Calculated properties

C₁₈H₁₀S₄ in P-1, at a pressure of 6 GPa by SCC-DFTB+LJ (tight binding) (remark: doubtful) => hole mass (harmonic mean over directions) 1.442 m_e